First-principles data

| crystal | method | result |
|---|---|---|
| Cmcm CaSO4(010) with an I4/mmm MoSi2(001) overlayer | r2SCAN+rVV10 | smallest cross-interface atomic separation 1.89 Å; interfacial dipole shift 1.10 eV |
| F-43m TiPtSn(110) with a P63/mcm Ti5Si3(10-10) overlayer | r2SCAN+rVV10 | smallest cross-interface atomic separation 2.60 Å; interfacial dipole shift -0.758 eV |
| P63/mmc MgMoN2(10-12) with a Fm-3m YP(100) overlayer | r2SCAN+rVV10 | smallest cross-interface atomic separation 1.68 Å; interfacial dipole shift -0.306 eV |
| P-421m BaSe3(100) on R-3m B(10-11) | r2SCAN+rVV10 | smallest cross-interface atomic separation 2.07 Å; interfacial dipole shift -0.316 eV |
| Pnma MgB4(001) with a P42/mnm RuO2(101) overlayer | r2SCAN+rVV10 | smallest cross-interface atomic separation 1.44 Å; interfacial dipole shift 1.34 eV |
| R-3m MgAl2Se4(0001) on Fd-3m Si(111), fit 2 | r2SCAN+rVV10 | smallest cross-interface atomic separation 3.38 Å |
| P63/mmc Dy(0001) on F-43m GaAs(110), fit 2 | r2SCAN+rVV10 | smallest cross-interface atomic separation 2.74 Å; interfacial dipole shift -1.07 eV |
| I-42d SiO2(110) with a Pca21 HfO2(100) overlayer | r2SCAN+rVV10 | smallest cross-interface atomic separation 1.63 Å; interfacial dipole shift -1.04 eV |